Calculated properties

rhombohedral Cd$_2$AlCr$_3$S$_8$ (R$\bar{3}$m) by DFT-PBE → electron effective mass m* 0.32 m0
orthorhombic SnGe$_2$Si$_{21}$ (Cmm2) by GLLB-SC → electron effective mass m* 0.21 m0